We ran HSE on the (100) surface of Zr2CoGa (P21/m) (10.2 Å film) and found that its density of states within about 0.2 eV of the Fermi level is 0.359 states/eV per atom.
When a neutral platinum vacancy (next to 3 Al, 5 Cu and 3 Pt) in triclinic Pt4Cu3Al3 (P1) (30-atom supercell, referenced to the pure elements) is calculated with DFT-LDA (remark: doubtful: it includes the strain energy of another functional's geometry), the formation energy is 2.25 eV.